Simulation summary

| Compound | Symmetry | Method | Highest magnetic moment on any atom [μB] | Saturation magnetization [T] | FM stabilisation energy against the most favourable competing order [meV per magnetic atom] |
|---|---|---|---|---|---|
| MnCrS2 | C2/m | r2SCAN+rVV10 | 4.24 | 0.00 | -171 |